Calculated properties

According to r2SCAN meta-GGA, a (0001)-oriented surface of lithium silver phosphide (Li₂AgP) (P6₃/mmc, #194) has a surface energy σ of 0.50 J/m^2.

According to diffusion Monte Carlo on cohesion (with LDA's fixed nodes, against r2SCAN+rVV10), BaSr4O5 (C2/m) has a cohesive energy correction ΔE_coh from diffusion quantum Monte Carlo of -0.28 eV atom⁻¹.

According to r2SCAN meta-GGA, a (310)-oriented surface of thiospinel CuTi₂S₄ has a workfunction of 5.17 eV.

According to r2SCAN meta-GGA, titanium tantalum boride (Ti₂Ta₃B₆) (Cmmm, #65) has a volume of 10.3 Å^3/atom.

According to r2SCAN meta-GGA, bismuth zirconium oxide (BiZrO₄) (P-1, #2) has a bulk modulus K of 116 GPa.

At the HSE06 hybrid DFT level, MgGaF5 (C2221) shows a theoretical Eg^dir of 8.51 eV and a theoretical band gap including spin-orbit coupling of 8.40 eV.

According to r2SCAN meta-GGA, Y6MnBi2 (P-62m) has a crystal density of 6.35 g/cm3, a decomposition energy ΔEd (compound minus competing phases) of -52 meV/atom, a crystal binding energy relative to isolated atoms of 4.20 eV atom⁻¹ and a DOS at the Fermi level of 0.30 per eV per atom.

At the r2SCAN meta-GGA level, platinum indium gallium oxide (PtIn₆Ga₂O₈) (Fm-3m, #225) shows a volume of 14.8 Å^3/atom.